{"compound": "(011)-oriented SiTeS surface", "space_group": "Ima2", "method": "r2SCAN+rVV10", "γ_surf [J/m²]": 0.1}
{"compound": "(10-11)-oriented MnAs₂O₆ surface", "space_group": "P-31m", "method": "r²SCAN", "γ_surf [J/m²]": 0.9}
{"compound": "(130)-oriented Ag₂O₃ surface", "space_group": "Fdd2", "method": "r²SCAN", "γ_surf [J/m²]": 1.1}
{"compound": "(001)-oriented brannerite-type MgV₂O₆ surface", "method": "r²SCAN", "γ_surf [J/m²]": 0.5}
{"compound": "(21-31)-oriented Y₃ZrO₆ surface", "space_group": "R-3", "method": "r2SCAN+rVV10", "remark": "may be polar", "γ_surf [J/m²]": 1.3}
{"compound": "Ag2CdSnSe2S2", "space_group": "C2", "system": "(100) surface", "method": "r²SCAN", "remark": "may be polar", "γ_surf [J/m²]": 0.8}
{"compound": "(10-12)-oriented ScCu₃Al₂ surface", "space_group": "P-3m1", "method": "r²SCAN", "γ_surf [J/m²]": 1.3}
{"compound": "(10-1)-oriented Sr₂LuPaO₆ surface", "space_group": "P2₁/c", "method": "r²SCAN", "γ_surf [J/m²]": 1.2}